First-principles data

crystal	symmetry	system	theory	result	experiment
Pt2TiO6	P42/mnm	temperature: 300	r²SCAN+U	lattice thermal conductivity in its best direction at 300 K by the Boltzmann equation in r2SCAN+U 36.37 W/(m K); mean lattice thermal conductivity with one isotope of each element at 300 K by the Boltzmann equation in r2SCAN+U 30.15 W/(m K); share of the heat-carrying phonons' scattering that is by four-phonon collisions at 300 K by the Boltzmann equation in r2SCAN+U 3.8 %; free path beyond which half of the heat is carried at 300 K by the Boltzmann equation in r2SCAN+U 85.3 nm; lattice thermal conductivity along a at 300 K by the Boltzmann equation in r2SCAN+U 26.62 W/(m K); lattice thermal conductivity along b at 300 K by the Boltzmann equation in r2SCAN+U 26.62 W/(m K)	-
TiNbRu2	Fm-3m	(331) surface	r²SCAN	surface energy 2.41 J/m²	-
La$_{2}$NiCu$_{3}$Si$_{4}$	P-4m2, tetragonal	-	r²SCAN	volume 16.8 Å³ per atom	-
Mn$_{2}$Si	P6$_{3}$/mmc, hexagonal	-	r²SCAN	density 6.05 g/cm³; energy above competing phases 90 meV/atom; cohesive energy 3.97 eV/atom; states at Fermi level 0.34 per eV per atom	Mn2Si (phase not stated): density 6.2 g/cm³ (288 K)